Crystal, Space group, Method, Remark, Energy of mixing from Ca3NSb and Sr3NSb in the Pm-3m structure [meV/atom]
Ca1 N1 Sb1 Sr2, P4/mmm, PBE0, doubtful: it includes the strain energy of another functional's geometry, 14.62